monoclinic InSe in C2/m
functional: HSE06@PBE
calculated lowest direct bandgap: 1.660 eV
experiment: InSe (hexagonal layered): smallest direct gap = 1.4 eV